Computed values

Calculations on gaseous AlCl2(iPr-amd)⁺ (doublet, cation of: dichloro(N,N'-diisopropylacetamidinato)aluminium) with ωB97X-D3(BJ) yield a Hirshfeld charge on the Al atom of 0.48 e, a Hirshfeld charge on each Cl atom of -0.17 e, a Hirshfeld charge on the N,N'-diisopropylacetamidinato ligand of 0.86 e, a Hirshfeld spin population on the Al atom of 0.02, a Hirshfeld spin population on each Cl atom of 0.01 and a Hirshfeld spin population on the N,N'-diisopropylacetamidinato ligand of 0.97.